Calculated properties

amorphous HfO2 with 6.7×10¹⁴ OH/cm², trimethylindium adsorbed on a full inhibitor layer of butanethiol (bound by BuSH + OH* → C4H9S* + H2O; 3.3 per nm²), less one molecule per cell,, 1.19 nm² cell
functional: ωB97M-V//r2SCAN+rVV10
remark: not checked against measurements; one patch of a glass that a learned potential made
molecular adsorption energy (negative if bound): -1.12 eV

amorphous Si3N4 with 4.3 NH2 and 4.3 NH per nm², bis(ethylcyclopentadienyl)ruthenium adsorbed on a full inhibitor layer of 1,2-ethanedithiol (bound by ethanedithiol + NH2* → C2H5S2* + NH3; 3.4 per nm²), less one molecule per cell,, 1.16 nm² cell
functional: ωB97M-V//r2SCAN+rVV10
remark: not checked against measurements; one patch of a glass that a learned potential made; the reference layer relaxed to a lower form; the slab has a lower form
molecular adsorption energy (negative if bound): -0.96 eV

hydroxylated monoclinic ZrO2(-111), with 4.5 bridging OH per nm², carrying the product of Ru(dmbd)(CO)3 → Ru(dmbd)(CO)2* + CO, H2 adsorbed, 1.33 nm² cell
functional: ωB97M-V//r2SCAN+rVV10
remark: not checked against measurements
molecular adsorption energy (negative if bound): -0.22 eV

native oxide of molybdenum, modeled as amorphous MoO3 with 4.1 OH per nm², MoO2Cl2 adsorbed on a full inhibitor layer of pyridine (bound by pyridine → C5H4N* + H*; 2.0 per nm²), 1.46 nm² cell
functional: HSE06-D3(BJ)//r2SCAN+rVV10
remark: not checked against measurements; a structure isn't fully relaxed; its electronic state is in doubt; one patch of a glass that a learned potential made
molecular adsorption energy (negative if bound): -1.50 eV